Calculated properties

* a Si dangling bond (backed by three C) near the interface of SiO2 on the polar faces of 4H-SiC (model 3), 0.6 Å into the 4H-SiC from interface 1, the Si face, (0001), of 4H-SiC against SiO2, total charge +1, reaction: Si-H → bare Si + H in a nearby bond: HISS (remark: one path at one site in one model; the bonds that change differ from those named; the same calculation in HSE06 missed its lab check) energy of the transition state relative to the neutral passivated site alone and a hole at the valence edge of 4H-SiC 1.81 eV, energy of the final state relative to the neutral passivated site alone and a hole at the valence edge of 4H-SiC 0.80 eV